Calculated properties

Lu2ZrO5 in #62 by r²SCAN → theoretical density 8.24 g/cm3, formation energy with respect to competing phases 104 meV per atom, E_coh per atom 7.30 eV atom⁻¹
HgZn3Te4 in #31, neutral zinc monovacancy, Zn-rich conditions by r²SCAN → ΔEf 2.23 eV
KCa8Mn15Sb16 in #8 by r2SCAN+rVV10 → enthalpy of formation -0.59 eV atom⁻¹
NaMgSb in #129 by HSE → computed min. direct gap 1.72 eV, computed band gap with SOC 1.37 eV
BiRuSb14Te24 in Cm by r2SCAN+rVV10 → net magnetization 0.00 μB/atom
MnSc2Se4 in Fd-3m by r²SCAN → EFM − E_min (minimum over collinear and non-collinear orders) 5 meV per magnetic atom
Sc35CuSb18P18 in #156 by r²SCAN → net magnetization 0.00 μB/atom
Ca7TaSi4O17F in #7 by r²SCAN → enthalpy of formation -3.37 eV atom⁻¹
Tm4RuCd3 in #123, neutral thulium monovacancy, Tm-rich conditions by r²SCAN → ΔEf 1.74 eV
YAlC in Cmcm, (130) surface by r²SCAN → WF 2.83 eV
scheelite-type potassium pertechnetate by HSE → computed min. direct gap 4.72 eV, computed band gap with SOC 4.72 eV
AgMg2InSe4(31-3) in #8 by r²SCAN → specific surface energy 0.44 J/m2